Formula	Space group	Case	Method	Remark	Result
palladium silicide Pd<sub>5</sub>Si<sub>2</sub>	C2/c, monoclinic	(111)-oriented surface	r²SCAN	-	r²SCAN adsorption energy of H -0.41 eV; r²SCAN adsorption energy of O 0.09 eV; difference in adsorption energies (H minus O) at the r²SCAN level -0.50 eV
intermetallic Mn<sub>2</sub>Pd<sub>5</sub>Au<sub>5</sub>	C2/m, monoclinic	(31-3)-oriented surface	r²SCAN	-	r²SCAN adsorption energy of H -0.336 eV; *CO adsorption energy ΔE from r2SCAN -1.35 eV; ΔE(H*) − ΔE(CO*) computed with r2SCAN 1.01 eV
intermetallic Pd<sub>3</sub>In	Pm-3m, cubic	(111)-oriented surface	r²SCAN	-	r²SCAN adsorption energy of H -0.63 eV; r²SCAN adsorption energy of O 1.45 eV; difference in adsorption energies (H minus O) at the r²SCAN level -2.08 eV
cobalt niobium selenide CoNb<sub>4</sub>Se<sub>8</sub>	P6<sub>3</sub>/mmc, hexagonal	(0001)-oriented surface	r²SCAN	-	r²SCAN adsorption energy of H 0.13 eV; *OH adsorption energy ΔE from r2SCAN -0.446 eV; ΔE(H*) − ΔE(OH*) computed with r2SCAN 0.58 eV
Sc4Sb3Se	Cmmm	-	r²SCAN	+0.22 eV on another face	r²SCAN adsorption energy of H 0.50 eV
Ca5Zn3	I4/mcm	(001) surface, slab: large	r²SCAN	-	r²SCAN adsorption energy of H -0.70 eV
Mo9Ni7P6	P-1	(001) surface	r²SCAN	-	r²SCAN adsorption energy of H -0.939 eV; *CO adsorption energy ΔE from r2SCAN -2.28 eV; ΔE(H*) − ΔE(CO*) computed with r2SCAN 1.34 eV
intermetallic CoRu<sub>7</sub>	P-6m2, hexagonal	(0001)-oriented surface	r²SCAN	-	r²SCAN adsorption energy of H -0.68 eV; *CO adsorption energy ΔE from r2SCAN -2.012 eV; ΔE(H*) − ΔE(CO*) computed with r2SCAN 1.34 eV
L10 MnPd	P4/mmm, tetragonal	(101)-oriented surface	r²SCAN	-	r²SCAN adsorption energy of H -0.43 eV; r²SCAN adsorption energy of S -1.92 eV; difference in adsorption energies (H minus S) at the r²SCAN level 1.49 eV
intermetallic Ca<sub>2</sub>Rh<sub>3</sub>Ga<sub>5</sub>	Ibam, orthorhombic	(010)-oriented surface	r²SCAN	-	r²SCAN adsorption energy of H -0.22 eV; r²SCAN adsorption energy of S -1.623 eV; difference in adsorption energies (H minus S) at the r²SCAN level 1.40 eV
Zr2NbC2	C2/m	(20-1) surface	r²SCAN	-	r²SCAN adsorption energy of H -1.01 eV; *OH adsorption energy ΔE from r2SCAN -2.07 eV; ΔE(H*) − ΔE(OH*) computed with r2SCAN 1.06 eV
intermetallic Cu<sub>3</sub>Au<sub>4</sub>	I4/mmm, tetragonal	(001)-oriented surface	r²SCAN	-	r²SCAN adsorption energy of H 0.19 eV; *OOH adsorption energy ΔE from r2SCAN 4.148 eV; ΔE(H*) − ΔE(OOH*) computed with r2SCAN -3.96 eV
intermetallic MnPd<sub>7</sub>	Fm-3m, cubic	(111)-oriented surface	r²SCAN	-	r²SCAN adsorption energy of H -0.68 eV; r²SCAN adsorption energy of S -1.585 eV; difference in adsorption energies (H minus S) at the r²SCAN level 0.90 eV
C15 ZrCo2	Fd-3m	(100) surface	r²SCAN	-	r²SCAN adsorption energy of H -0.76 eV; r²SCAN adsorption energy of S -3.17 eV; difference in adsorption energies (H minus S) at the r²SCAN level 2.40 eV
Pd4SiSb	Pnma	(114) surface, slab: large	r²SCAN	-	r²SCAN adsorption energy of H -0.43 eV; r²SCAN adsorption energy of S -1.205 eV; difference in adsorption energies (H minus S) at the r²SCAN level 0.78 eV
intermetallic Mn<sub>14</sub>FeCo	P4/mmm, tetragonal	(001)-oriented surface	r²SCAN	-	r²SCAN adsorption energy of H -0.57 eV; r²SCAN adsorption energy of N -1.99 eV; difference in adsorption energies (H minus N) at the r²SCAN level 1.42 eV
LaMg3	Fm-3m	(110) surface	r²SCAN	-	r²SCAN adsorption energy of H -0.80 eV; r²SCAN adsorption energy of S -3.76 eV; difference in adsorption energies (H minus S) at the r²SCAN level 2.97 eV
iron niobium selenide FeNb<sub>4</sub>Se<sub>8</sub>	P6<sub>3</sub>/mmc, hexagonal	(0001)-oriented surface	r²SCAN	-	r²SCAN adsorption energy of H -0.07 eV; *OH adsorption energy ΔE from r2SCAN -0.942 eV; ΔE(H*) − ΔE(OH*) computed with r2SCAN 0.87 eV
zirconium silicide Zr<sub>2</sub>Si	I4/mcm, tetragonal	-	r²SCAN	-	r²SCAN adsorption energy of H -1.18 eV
Mo3Mn3B4	Amm2	(122) surface	r²SCAN	-	r²SCAN adsorption energy of H -0.89 eV; r²SCAN adsorption energy of N -1.33 eV; difference in adsorption energies (H minus N) at the r²SCAN level 0.44 eV
Ni2HfSb	P63/mmc	(10-12) surface	r²SCAN	-	r²SCAN adsorption energy of H -0.60 eV; r²SCAN adsorption energy of S -2.25 eV; difference in adsorption energies (H minus S) at the r²SCAN level 1.65 eV
calcium palladium oxide CaPd<sub>3</sub>O<sub>4</sub>	Pm-3n, cubic	(211)-oriented surface	r²SCAN	-	r²SCAN adsorption energy of H -1.25 eV; *CO adsorption energy ΔE from r2SCAN -1.739 eV; ΔE(H*) − ΔE(CO*) computed with r2SCAN 0.49 eV
intermetallic CrCo<sub>6</sub>Ga<sub>5</sub>	Cmmm, orthorhombic	(010)-oriented surface	r²SCAN	-	r²SCAN adsorption energy of H -0.33 eV; r²SCAN adsorption energy of S -1.38 eV; difference in adsorption energies (H minus S) at the r²SCAN level 1.05 eV
β-MgAgSb	-	(001)-oriented surface	r²SCAN	-	r²SCAN adsorption energy of H 0.71 eV; *CH<sub>3</sub> adsorption energy ΔE from r2SCAN 1.08 eV; ΔE(H*) − ΔE(CH<sub>3</sub>*) computed with r2SCAN -0.37 eV